Simulation summary

Task: estimate the HSE06 on r2SCAN geometries result for a Ga atom (bonded to 4 O at 1.81 to 1.88 Å) in amorphous InGaZnO4 (cooled at 3 K/ps) (defect-free, quenched sample 1) (remark: such values missed their lab check; a learned potential made the glass).
Answer: quadrupole coupling C_Q of ⁷¹Ga -13.1 MHz